intermetallic Y4IrAu3 (P4/mmm)
functional: r2SCAN meta-GGA
unscreened plasma energy of free electrons: 5.44 eV
least unscreened plasma energy over polarisations: 5.27 eV
lowest plasmon: 12.17 eV
plasmonic quality −ε1/ε2 at 633 nm: 0.39
sunlight absorbed by an opaque piece: 38 %
daylight through a 10 nm film: 52 %

CuAlTeO6 (P42nm)
functional: r2SCAN meta-GGA
electrons per atom (filled shells, Cu 3d): 8.9
band centre from the valence band top (filled shells, Cu 3d): -3.86 eV
electrons per atom (filled shells, Al 3p): 0.6
band centre from the valence band top (filled shells, Al 3p): -4.71 eV
electrons per atom (filled shells, Te 5s): 0.7
band centre from the valence band top (filled shells, Te 5s): -10.27 eV

Mg3Au2Ge (P4/mmm)
functional: r2SCAN meta-GGA
colour CIELAB (L*): 96
colour CIELAB (a*): -2
colour CIELAB (b*): 5
colour CIELAB (C*): 6

AgSb(SO4)2 (R-3)
functional: r2SCAN meta-GGA
mean Bader charge (Ag): 0.81 e
mean Bader charge (Sb): 2.19 e
mean Bader charge (S): 4.04 e
mean Bader charge (O): -1.38 e

IrSe2F (R3m)
functional: r2SCAN+rVV10 shifted to the HSE06 gap
refractive index at 589 nm (across c): 3.80
refractive index at 589 nm (along c): 2.73

tantalum dioxybromide (TaO2Br) (Cmcm)
functional: r2SCAN+rVV10 shifted to the HSE06 gap
refractive index at long wavelengths: 2.22
electronic permittivity: 4.95
refractive index at 589 nm: 2.32
birefringence at long wavelengths: 0.112
birefringence at 589 nm: 0.144
Abbe number: 15

CdGe2O5 (P-1)
functional: r2SCAN meta-GGA
mean Bader charge (Cd): 1.40 e
mean Bader charge (Ge): 2.53 e
mean Bader charge (O): -1.29 e

intermetallic Sm3Rh (Pnma)
functional: r2SCAN meta-GGA
plasma frequency: 1.82 eV
rms Fermi velocity: 1.98 ×10⁵ m/s
resistivity times mean free path: 32.1 ×10⁻¹⁶ Ω m²
lowest plasma frequency: 1.63 eV
highest plasma frequency: 1.91 eV
resistivity times mean free path along best axis: 29.0 ×10⁻¹⁶ Ω m²

intermetallic TiFeGa (P-62m)
functional: r2SCAN meta-GGA
energy of formation: -0.26 eV/atom

calcium magnesium copper germanide CaMgCuGe2 (I-4m2)
functional: r2SCAN meta-GGA
mean Bader basin volume (Ca): 14.3 Å³
mean Bader basin volume (Mg): 6.1 Å³
mean Bader basin volume (Cu): 18.6 Å³
mean Bader basin volume (Ge): 28.7 Å³

lithium calcium chromium fluoride LiCaCrF6 (P-31c)
functional: r2SCAN+U
mean Bader charge (Li): 0.92 e
mean Bader charge (Ca): 1.72 e
mean Bader charge (Cr): 2.06 e
mean Bader charge (F): -0.78 e

lithium strontium protactinium bromide Li2SrPaBr8 (P-1)
functional: HSE06 hybrid DFT
computed band gap: 3.26 eV